Calculated properties

## gaseous GeCl4(NMe3), name: tetrachloro(trimethylamine)germanium
binary-encounter-Bethe (BEB) theory on Hartree-Fock orbitals with an ωB97M-V threshold results
remark: not checked against measurements
total electron ionization (EI) cross-section maximum: 25.0 Å²
E(σ<sub>max</sub>) for electron-impact ionization: 73 eV